Computed values

| compound | symmetry | system | theory | calculated E_gap [eV] | experimental value |
|---|---|---|---|---|---|
| ordered Mg₀.₅Zn₀.₅O | P3m1, trigonal | uniaxially strained by +3% along [112̄0], zero transverse strain | LDA+U | 2.29 | Mg0.5Zn0.5O (alloy): band gap 4.5 eV (film) |